Simulation summary

Q: What does HSEsol give for Cr2Mg2O7(1 1 0) [C2/m] (4.9 Å thin film)?
A: The highest spin moment of any atom is 0.879 μB.

Q: What does HSE06 hybrid DFT give for the (010) surface of V2Ti2O7 [P-1] (15.0 Å film) (remark: doubtful: the cells may be in different spin or electronic states, so their differences needn't come from the stated change)?
A: The highest spin moment of any atom is 1.602 μB.